formula; functional; remark; result
I_S in free-standing monolayer 2H-WS2; dielectric-dependent range-separated hybrid r2SCAN; such values missed their lab check; "transition level above valence band (+1/0) 1.68 eV; transition level below conduction band (+1/0) 1.24 eV; transition level relative to the vacuum level (+1/0) -4.75 eV; transition level above valence band (0/-1) 2.64 eV; transition level below conduction band (0/-1) 0.29 eV; transition level relative to the vacuum level (0/-1) -3.80 eV"
reaction Mo(N(CH3)2)4* → Mo(N(CH3)2)3* + N(CH3)2* on Mo/N-terminated β-Mo2N(001); r2SCAN+rVV10//rev-vdW-DF2; "the same calculation in rev-vdW-DF2 missed its lab check; may include the slab's own magnetism"; activation barrier from the adsorbed reactant 0.11 eV